Computed values

r2SCAN gives a neutral oxygen vacancy in Al4NiZnO8 (F-43m, No. 216) a M_tot(with vacancy) − M_tot(pristine) of 0.00 μB.
r2SCAN predicts that a neutral copper vacancy in AgCu4La (Cmmm, No. 65) has a M_tot(with vacancy) − M_tot(pristine) of 0.00 μB.
r2SCAN gives a neutral copper vacancy in GaHg2CuS4 (Pmn21, No. 31) a M_tot(with vacancy) − M_tot(pristine) of 0.00 μB.
r²SCAN+rVV10 gives a neutral ruthenium vacancy in Ru2SrSb2 (I4/mmm, No. 139) a M_tot(with vacancy) − M_tot(pristine) of 0.00 μB.
r2SCAN predicts that a neutral nitrogen vacancy in Hf6CN5 (C2/m, No. 12) has a M_tot(with vacancy) − M_tot(pristine) of 0.00 μB.
r2SCAN predicts that a neutral O vacancy in Ba2Cu2O3 (C2/m) has a M_tot(with vacancy) − M_tot(pristine) of 0.00 μB.
r2SCAN gives a neutral palladium vacancy in MgCu2-type Pd2Ba a M_tot(with vacancy) − M_tot(pristine) of 0.00 μB.
r²SCAN+U gives a neutral Fe vacancy in CaFeO(AsO4) (P212121) a M_tot(with vacancy) − M_tot(pristine) of 2 μB.